r²SCAN+rVV10 run on bare Ru(0001), surface Ru atom (bonded to H and 9 Ru, and to C of the adsorbate; level with the adsorbate-free surface's top heavy atom; one of 3 alike) beside reacted (benzene)(1,3-cyclohexadiene)ruthenium (split into C12H13Ru (on Ru) and H (on Ru)), coverage 0.99 per nm² (remark: other products may be lower) finished: Ru–H bond length = 1.95 Å, shortest Ru–Ru bond length = 2.57 Å, max. Ru-Ru bond distance = 2.79 Å, substrate–adsorbate bond distance d(Ru–C) = 2.36 Å